DFT (r2SCAN) predicts that SrCu₂Si₂ in I4/mmm, tetragonal (element: Cu) has a mean screening shift of Cu 2p3/2 of -0.06 eV.